DFT results

| Compound | System | Method | Remark | Result |
|---|---|---|---|---|
| wet-etch step in which aqueous H$_2$PO$_4$⁻ breaks the Si-O bond of the SiO$_2$ cluster model Si(OSiH$_3$)F$_2$-OSiH$_3$ | 1 M etchant, 3 more waters treated explicitly, associative channel | PBE0-D3(BJ)/SMD//B3LYP-D4 | this method missed its lab check; the change with temperature is unreliable | log10 of the reaction rate per bond in 1/s from the Eyring equation at 80 °C with 1 M etchant 4.2; log10 of the reaction rate per bond in 1/s from the Eyring equation at 160 °C with 1 M etchant 3.8 |
| H$_3$O⁺-assisted hydrolysis of Si(OH)F$_2$–CH$_3$ (a cluster mimicking low-k organosilica) at the Si–C bond in water | 1 M etchant, 3 more waters treated explicitly, associative channel | ωB97M-V/C-PCM//B3LYP-D4 | this method missed its lab check; the change with temperature is unreliable; probably too high, as the hydronium must stay beside the bond | log10 of the reaction rate per bond in 1/s from the Eyring equation at 80 °C with 1 M etchant -17.9; log10 of the reaction rate per bond in 1/s from the Eyring equation at 160 °C with 1 M etchant -14.0 |
| aqueous cleavage of the Si-N bond of SiF2-NH in the ring SiF2NH(SiH2NH)2 (a cluster model of silicon nitride) by F⁻ | 1 M etchant, 3 more waters treated explicitly, associative channel | ωB97M-V/C-PCM//B3LYP-D4 | this method missed its lab check; the change with temperature is unreliable; ωB97M-V's Si-N barriers are far below those from measured etch rates | log10 of the reaction rate per bond in 1/s from the Eyring equation at 80 °C with 1 M etchant 1.3 |
| aqueous cleavage of the Ti-N bond of Ti(OOH)(OH)2-NHTi(OH)3 (a cluster model of titanium nitride in peroxide) by HO2⁻ (keeping its O-O bond) | 3 additional explicit water molecules, 1 M etchant, pathway in which the metal first binds the incoming group | ωB97M-V/C-PCM//B3LYP-D4 | this method missed its lab check; the change with temperature is unreliable; the metal has fewer neighbors than in many solids, so may react far more easily than its film; the metal may hold too few waters; ωB97M-V's barriers on metals are below measured ones; forms with a further bridge, which can be much lower, were left out | log10 of the reaction rate per bond in 1/s from the Eyring equation at 80 °C with 1 M etchant 7.4 |
| the aqueous cleavage of the Ge-Ge bond of GeH(GeH3)2-GeH3 (a cluster model of germanium) by HF2⁻ | 3 further explicit waters, etchant at 1 mol/L, direct path with no adduct | PBE0-D3(BJ)/SMD//B3LYP-D4 | this method missed its lab check; the change with temperature is unreliable; ωB97M-V's barriers for Ge and SiGe are far above those from measured etch rates | log10 of the reaction rate per bond in 1/s from the Eyring equation at 80 °C with 1 M etchant -13.1 |
| F⁻-mediated splitting of SiH(GeH$_3$)$_2$-GeH$_3$ (SiGe model cluster) at its Si–Ge bond under aqueous conditions | 1 M etchant, 3 more waters treated explicitly, associative channel | r2SCAN-D4/SMD//B3LYP-D4 | this method missed its lab check; the change with temperature is unreliable; ωB97M-V's barriers for Ge and SiGe are far above those from measured etch rates | log10 of the reaction rate per bond in 1/s from the Eyring equation at 80 °C with 1 M etchant -1.8 |
| aqueous cleavage of the Al-O bond of Al(OH)2(H2O)-OSi(OH)3 (a cluster model of a silicate of Al) by two HF | via initial addition of the incoming ligand to the metal, 1 M etchant as a preformed complex, 3 added explicit waters | LC-ωPBE-D3(BJ)/SMD//B3LYP-D4 | this method missed its lab check; the change with temperature is unreliable; the metal has fewer neighbors than in many solids, so may react far more easily than its film; the metal may hold too few waters; ωB97M-V's barriers on metals are below measured ones; forms with a further bridge, which can be much lower, were left out | lg(k/s⁻¹) per bond from Eyring theory at 80 °C and c(preassociated etchant) = 1 mol/L 6.7 |
| Ga-N bond breaking by H$_3$PO$_4$(aq) in GaN modeled as a Ga(OH)$_2$(H$_2$O)-NHGa(OH)$_2$(H$_2$O) cluster | 3 additional explicit water molecules, 1 M etchant, pathway in which the metal first binds the incoming group | PBE0-D3(BJ)/SMD//B3LYP-D4 | this method missed its lab check; the change with temperature is unreliable; the metal has fewer neighbors than in many solids, so may react far more easily than its film; the metal may hold too few waters; ωB97M-V's barriers on metals are below measured ones; forms with a further bridge, which can be much lower, were left out | log10 of the reaction rate per bond in 1/s from the Eyring equation at 80 °C with 1 M etchant 3.1; log10 of the reaction rate per bond in 1/s from the Eyring equation at 160 °C with 1 M etchant 5.0 |
| Zr-O bond breaking by HCl(aq) in ZrO$_2$ modeled as a Zr(OH)$_2$F-OZr(OH)$_3$ cluster | via initial addition of the incoming ligand to the metal, 1 M etchant as a preformed complex, 3 added explicit waters | r2SCAN-D4/SMD//B3LYP-D4 | this method missed its lab check; the change with temperature is unreliable; the metal has fewer neighbors than in many solids, so may react far more easily than its film; the metal may hold too few waters; ωB97M-V's barriers on metals are below measured ones; forms with a further bridge, which can be much lower, were left out | lg(k/s⁻¹) per bond from Eyring theory at 80 °C and c(preassociated etchant) = 1 mol/L 5.6 |
| reaction Si(OSiH$_3$)$_3$-OH + HF + H$_3$PO$_4$ (aq, Si-O cleavage, SiO$_2$ cluster model) | 1 M pre-complexed etchant, +3 explicit H2O, associative route | LC-ωPBE-D3(BJ)/SMD//B3LYP-D4 | this method missed its lab check; the change with temperature is unreliable | lg(k/s⁻¹) per bond from Eyring theory at 80 °C and c(preassociated etchant) = 1 mol/L 2.9; lg(k/s⁻¹) per bond from Eyring theory at 160 °C and c(preassociated etchant) = 1 mol/L 2.7 |
| Si–H bond-breaking reaction of the model silicon cluster Si(SiH$_3$)(OH)$_2$-H with OH⁻ in water | 1 M etchant, 3 more waters treated explicitly, associative channel | PBE0-D3(BJ)/SMD//B3LYP-D4 | this method missed its lab check; the change with temperature is unreliable | log10 of the reaction rate per bond in 1/s from the Eyring equation at 80 °C with 1 M etchant 5.5 |
| wet-etch step in which aqueous HF$_2$⁻ breaks the Ge-Si bond of the SiGe cluster model GeH(SiH$_3$)$_2$-SiH$_3$ | direct mechanism with no adduct intermediate, 3 additional explicit waters, etchant concentration 1 mol/L | ωB97M-V/C-PCM//B3LYP-D4 | this method missed its lab check; the change with temperature is unreliable; ωB97M-V's barriers for Ge and SiGe are far above those from measured etch rates | log10 of the reaction rate per bond in 1/s from the Eyring equation at 80 °C with 1 M etchant -14.2 |
| aqueous oxidation of the Ge-Ge bond of GeH2(GeH3)-GeH3 (a cluster model of germanium) by peracetic acid with HF | extra explicit H2O: 3, etchant: 1 M and preassociated, oxidation: single-step | PBE0-D3(BJ)/SMD//B3LYP-D4 | this method missed its lab check; the change with temperature is unreliable; B3LYP-D4 and ωB97M-V disagree, so the saddle may be misplaced; ωB97M-V's barriers for Ge and SiGe are far above those from measured etch rates | lg(k/s⁻¹) per bond from Eyring theory at 80 °C and c(preassociated etchant) = 1 mol/L -7.5 |
| Si–C scission (cluster: Si(CH$_3$)$_2$(OH)-CH$_3$, model for: low-k SiCOH, etchant: aq. F⁻) | direct mechanism with no adduct intermediate, 3 additional explicit waters, etchant concentration 1 mol/L | ωB97M-V/C-PCM//B3LYP-D4 | this method missed its lab check; the change with temperature is unreliable | log10 of the reaction rate per bond in 1/s from the Eyring equation at 80 °C with 1 M etchant -13.3 |
| the aqueous cleavage of the Si-N bond of Si(OH)-NH at a corner of the cage Si4(NH)6, whose other corners bear H (a cluster model of silicon nitride) by HF | 3 further explicit waters, etchant at 1 mol/L, associative path | PBE0-D3(BJ)/SMD//B3LYP-D4 | this method missed its lab check; the change with temperature is unreliable; ωB97M-V's Si-N barriers are far below those from measured etch rates | log10 of the reaction rate per bond in 1/s from the Eyring equation at 80 °C with 1 M etchant 9.2 |
| HF$_2$⁻-mediated Si–N bond breaking in the Si(NH$_2$)$_2$F-NHSiH$_3$ cluster model of silicon nitride in water | 1 further explicit water, etchant at 1 mol/L, associative path | PBE0-D3(BJ)/SMD//B3LYP-D4 | this method missed its lab check; the change with temperature is unreliable; probably overstates the barrier, as another protonated group would leave first; with so few waters the separated reactants lie too high, so the etchant seems too reactive; ωB97M-V's Si-N barriers are far below those from measured etch rates | log10 of the reaction rate per bond in 1/s from the Eyring equation at 80 °C with 1 M etchant 4.6 |